{"compound": "ZnCdSSe", "space_group": "P3m1", "system": "Sb_Se defect, under -1.5% of biaxial strain in the (0001) plane (on the ordered crystal's own axes), 1 in 9", "method": "DFT (LDA)", "unit cell dimension a [Å]": 3.895, "c lattice constant [Å]": 6.830, "avg. dopant–NN distance (4 neighbors) [Å]": 2.620, "change in cell volume per atom [%]": 1.083}
{"compound": "TiVO4", "space_group": "Pmn21", "system": "Cl substituting for O (next to 1 Ti and 2 V), 6.25% Cl", "method": "DFT (LDA)", "density of states within about 0.4 eV of the Fermi energy [states/eV per atom]": 0.347, "spin polarisation near the Fermi level [%]": 39.87, "total magnetic moment per cell [Bohr magnetons]": 2.873, "max. atomic spin moment m_s [Bohr magnetons]": 1.103}